Crystal & Case & Theory & Remark & Result \\
\hline
clean Ru(0001) surface & reaction [C5H6O2]H* + Ru(acac)2(CO)2 → [C5H6O2]Ru(acac)(CO)2* + Hacac (Ru(acac)2(CO)2 = bis(acetylacetonato)dicarbonylruthenium) at a full inhibitor layer of acetylacetone (enol) (bound by Hacac → C5H7O2* + ½ H2; 2.5 per nm²), 1.57 nm² cell, gas at 10 Pa & transition-state theory on optB88-vdW//r²SCAN+rVV10 & not checked against measurements; an unconfirmed saddle; with estimated vibrations & activation energy for reaction out of the adsorbed state from the Arrhenius equation at 250 °C 2.04 eV; decadic logarithm of the rate coefficient in s⁻¹ for reaction out of the adsorbed state at 250 °C -6.6; log10 of the reverse rate constant in s⁻¹ at 250 °C 5.9; log10 of the reactive sticking probability at 250 °C -17.1 \\
bare cubic TaN(100), distorted & reaction MoO2Cl2 → MoO2Cl* + Cl* at a full inhibitor layer of acetic acid (bound by AcOH → C2H3O2* + ½ H2; 5.2 per nm²), 1.54 nm² cell & r²SCAN+rVV10 & not checked against measurements; the ideal slab's distortion is peculiar to this cell & final-state energy with products adsorbed, relative to reactants at infinite separation 0.81 eV \\